compound & space group & case & method & remark & substitutional energy [eV] \\
\hline
NaBeSb & P6$_3$/mmc, hexagonal & Sb-site Si, 1 in 8 & LAK & doubtful: it includes the strain energy of another functional's geometry & 1.65 \\
rhombohedral lanthanum gallate & - & La-site Y, 1 in 6 & HSE06 & - & 0.23 \\
Nb$_5$Te & C2/m, monoclinic & Te-site I, 1 in 4 & PET-MAD-S 1.6 (machine-learned potential) & - & 1.98 \\
TiGeO$_4$ & Pmc2$_1$, orthorhombic & O-site N (next to 2 Ge and 1 Ti), 1 in 16 & SevenNet-l3i5 (machine-learned potential) & - & 4.29 \\
Sc$_3$Pt$_2$Au & P4/mmm, tetragonal & Pt-site Pd, 1 in 8 & PBEsol & - & 0.56 \\
fergusonite lutetium tantalate & C2/c, monoclinic & Ta-site Co, 1 in 4 & r²SCAN & - & 9.50 \\
Co$_2$AlSi$_2$ & P-3m1, trigonal & Co-site Ru, 1 in 12 & r²SCAN & - & 0.32 \\
NiWO4 & P2/c & Li substituting for Ni, 1 in 4 & HSE06 & not the ground state & 1.23 \\
Hf2SnGeO8 & Pm & F substituting for O (site 5 of 8), 1 in 16 & SevenNet-l3i5 (machine-learned potential) & - & 0.10 \\
K$_3$Ta$_2$PbO$_9$ & P-3m1, trigonal & K-site Y (site 1 of 2), 1 in 6 & HSE06 & - & -9.12 \\
KSn$_2$I$_5$ & Fmmm, orthorhombic & Sn-site Pb, 1 in 8 & PET-MAD-S 1.6 (machine-learned potential) & - & -0.73 \\
Bi$_2$InSb$_3$Te$_9$ & P3m1, trigonal & Bi-site Sn (site 1 of 2), 1 in 6 & r2SCAN+rVV10 & - & 0.26 \\